First-principles data

With DFT (r2SCAN), we obtain for RuRe2B (#63) a theoretical Eg of 0.00 eV.
Calculations on GeSeS (P42mc) with vdW-DF-cx yield a ρ of 4.34 g/cm3 and an energy above the convex hull of competing phases of 35 meV/atom. As measured, GeSeS (α) has a density of 4 g/cm³.
With DFT (r2SCAN), we obtain for lanthanum(III) selenite (#9) a heat of formation of -2.04 eV atom⁻¹. Experimentally, La2(SeO3)3 (Pnma) has a formation enthalpy of -2852.2 kJ/mol (298.15 K, solution calorimetry).
Calculations on NaSrScBr6 (P-31c) (temperature: 300) with DFT (r2SCAN) yield a c-axis κ_lat at 300 K from first-principles Boltzmann transport (r²SCAN) of 0.68 W/m·K.
With DFT (r2SCAN), we obtain for UPd3Se4 (#223) a K0 of 95 GPa.
With DFT (r2SCAN), we obtain for cubic perovskite Rh3ScB a ρ of 8.84 g/cm3, a cohesive energy (E_coh) of 6.11 eV atom⁻¹ and a density of states at the Fermi energy of 0.679 per eV per atom.
Calculations on rhodium ditelluride (#166) with vdW-DF-cx yield a ρ of 7.97 g/cm3, an energy above the convex hull of competing phases of 93 meV/atom and a density of states at the Fermi energy of 0.42 per eV per atom. As measured, RhTe2 (pyrite, Pa-3) has a density of 8.84 g/cm³ (polycrystal).
Calculations on AlIn3GeSiAs4 (#31) with r2SCAN+rVV10 yield a cell volume per atom of 25.4 Å³/atom.
Calculations on Zr2H3S2 (#160) (spin-orbit: if heavy) with anisotropic Eliashberg theory in r2SCAN yield an anisotropic Migdal–Eliashberg critical temperature Tc (r²SCAN, SOC-corrected where applicable) of 29.9 K.
With DFT (r2SCAN), we obtain for ReV2H (#119) a heat of formation of -0.27 eV atom⁻¹.
With DFT (r2SCAN), we obtain for MgBeS2 (Pca21) a net magnetization of 0.00 μ_B/atom.
Calculations on Ta2H3 (#43) (spin-orbit: if heavy) with Eliashberg theory (on r2SCAN's linear response, with PBEsol's spin-orbit correction) yield a superconducting Tc within the isotropic approximation to Eliashberg theory of 10.2 K, an anisotropic Migdal–Eliashberg critical temperature Tc (r²SCAN, SOC-corrected where applicable) of 10.9 K, an EPC constant λ of 1.02, an α²F-weighted log-average phonon energy from r2SCAN, including any correction for SOC of 16.8 meV, an electronic heat capacity coefficient calculated with r2SCAN, after any correction for spin-orbit interaction of 7.59 mJ/(mol K²) and a r2SCAN London penetration depth λL in the clean limit, including any SOC correction of 52 nm.
With Boltzmann equation in r2SCAN+U, we obtain for Mn4B6O13 (#217) (temperature: 300) a mean phonon Γ/ω at 300 K (r2SCAN+U BTE) of 1.00 %.
Calculations on Be2Ge5N8 (#11) (temperature: 300) with hybrid DFT (HSE06) yield a κL along c at 300 K (HSE06, phonon BTE) of 63.53 W/m·K.
With r2SCAN+rVV10, we obtain for the (10-10) surface of WZ aluminium arsenide a surface formation energy of 0.88 J/m^2.
Calculations on the (001) surface of SrCsAsSe4 (#4) with r2SCAN+rVV10 yield an ionisation energy of 4.13 eV.
Calculations on Al2AgLiTe4 (#82) with r2SCAN+rVV10 yield a modulus of elasticity in shear of 16 GPa and a Young's modulus of elasticity of 42 GPa.
With r2SCAN+rVV10, we obtain for SbAsSe2S (#14) a ρ of 4.79 g/cm3, an energy above the convex hull of competing phases of 24 meV/atom and a cohesive energy (E_coh) of 3.07 eV atom⁻¹.
With DFT (r2SCAN), we obtain for Zr4C3 (#15) a ρ of 6.33 g/cm3, an energy above the convex hull of competing phases of -7 meV/atom, a cohesive energy (E_coh) of 7.45 eV atom⁻¹ and a density of states at the Fermi energy of 0.27 per eV per atom.
Calculations on BiAuNa2 (#63) (temperature: 300) with Boltzmann equation in r2SCAN+rVV10 yield a r2SCAN Boltzmann-equation mean phonon linewidth relative to frequency at 300 K of 9.82 %.
Calculations on Zn9Cd3Tl8Te16 (#3) with hybrid DFT (HSE06) yield a theoretical minimum direct band gap of 1.93 eV.
With DFT (r2SCAN), we obtain for Ni3Pa (#194) a transport spin polarization (negative if minority spins dominate) of 0.00 %, a ħω_p (minimum over directions) of 2.48 eV, a maximum directional plasma frequency ωp,max of 4.06 eV, a ρλ of 16.8 10⁻¹⁶ Ω m², a resistivity–mean free path product along the most favorable axis of 13.3 10⁻¹⁶ Ω m² and a resistivity–mean free path product along the least favorable axis of 34.8 10⁻¹⁶ Ω m².
Calculations on InBiSi2Te6 (#149) with r2SCAN+rVV10 yield a cell volume per atom of 32.5 Å³/atom.
With DFT (r2SCAN), we obtain for CuScGe (#189) (spin-orbit: if heavy) an α²F-weighted log-average phonon energy from r2SCAN, including any correction for SOC of 19.7 meV and a twice the first moment of the Eliashberg function α²F(ω) of 61 meV².